First-principles data

Compound	Symmetry	System	Functional	E_vac − E_VBM [eV]
F6 Ge1 Zn1 (01-12)	R-3	terminated by F over 2 F, from the bulk band edges	r²SCAN	10.7